Computed values

At the optB88-vdW//rev-vdW-DF2 level, the reaction Al(CH3CH(CH2)CH3)2(N(CH3)2)* → Al(CH3CH(CH2)CH3)2* + N(CH3)2* on Al/Sc-terminated Al3Sc(111) (remark: this method puts whole depositions too far uphill) shows a reaction energy at infinite separation of the adsorbed species of 0.19 eV.

According to DFT (PBEsol), vacancy-compensated Sc-doped Hf0.5Zr0.5O2 (monoclinic, P21/c) with 12.5% Sc on cation sites and 3.12% vacancies on O sites (cell and ions relaxed to zero stress, single Hf14Zr14Sc4O62 SQS cell) (remark: not checked against measurements) has a pseudocubic short-axis length of 5.129 Å, an intermediate pseudocubic lattice constant of 5.172 Å and a max(apc, bpc, cpc) of 5.279 Å.

According to PBEsol on r²SCAN geometries, the recoil ejection of F from the surface of rearranged form of amorphous SiO2 with F (momentum imparted along the outward normal to the topmost atom, F, held to the surface by 1 F-Si bond, 1.45 nm² surface cell at 0 K) (remark: not checked against measurements; a learned potential made the glass) has an energy cost of removing a neutral fluorine atom with all atomic positions fixed of 7.40 eV.

According to DD-r²SCAN, a missing gallium atom in zinc-blende GaAs [#216] (total magnetic moment 1 μB for q = -2 and 0 μB for q = -3) has a (2−/3−) thermodynamic transition level above the valence band edge of 0.75 eV and a (2−/3−) thermodynamic transition level below the conduction band edge of 0.60 eV.